HSE06 gives a sheet of MnCl2 a magnetic moment of 1.67 μB/atom.
AM05 predicts that MnRuPtNi5 [No. 71] (remark: doubtful: it includes the strain energy of another functional's geometry) has a formation energy of 0.01 eV/atom.
PBE+D3(BJ) predicts that tetragonal tin monoxide ((001)-plane biaxial strain: -1.6%) (remark: without LO-TO splitting) has a highest zone-center phonon of 480 cm-1.
SCAN predicts that Li3Ru3PdO8 [No. 166] (at the lattice parameters of Li3Fe3PdO8) (remark: doubtful: the run may have ended in a false, metastable or unconverged electronic or spin state) has a magnetic moment of 0.00 μB/atom.
PBE predicts that K4Li2AsP [No. 38] ((001)-plane biaxial strain: +1.5%) has a volume of 30.4 Å³/atom.
SevenNet-0 (machine-learned potential) gives SnSiO4 [No. 9] (-0.5% [100] uniaxial strain) an energy relative to the unstrained cell of 0.039 meV/atom and a uniaxial stress, positive in tension of -0.110 GPa.
PET-OMat-S (machine-learned potential) gives B27 titanium monosilicide (+1% [001] uniaxial strain) (remark: without LO-TO splitting) a highest zone-center phonon of 438 cm-1.
MACE-MPA-0 (machine-learned potential) predicts that RuCo3Si8 [No. 12] (remark: without LO-TO splitting) has a highest zone-center phonon of 356 cm-1.
PET-OMAD-S (machine-learned potential) predicts that GaAl2As3 [No. 156] ((11-20)-plane biaxial strain: +2%) has an energy relative to the unstrained cell of 7.627 meV/atom and a mean in-plane stress, positive in tension of 2.629 GPa.
RPBE gives BaCaZr2O6 [No. 6] an electron effective mass of 0.56 m_e.
PBE gives SnSi5C6 [No. 146] (-1.5% [1-100] uniaxial strain) a volume of 11.3 Å³/atom.
PBE+D3(BJ) gives CdHgBr4 [No. 115] ((001)-plane biaxial strain: +2%) a mean electronic relative permittivity of 4.370 and a long-wavelength refractive index (mean over directions) of 2.091.
MACE-MPA-0 (machine-learned potential) predicts that ZnZrO2Se [No. 123] has a shear modulus (Hill average) of 35.04 GPa, a Young's modulus (Hill average) of 93.53 GPa, an elastic constant C11 of 332.9 GPa, an elastic constant C12 of 55.39 GPa, an elastic constant C13 of 30.88 GPa and an elastic constant C33 of 96.41 GPa.
MACE-MPA-0 (machine-learned potential) predicts that Ti (titanium) [No. 191] has a lowest optical phonon at the zone centre (negative if imaginary) of 86.36 cm⁻¹.
TPSS gives CSiO4 [No. 44] an electron effective mass of 0.69 m_e.
PBEsol predicts that Ru3AuAlB7 [No. 6] has a volume of 10.1 Å³/atom.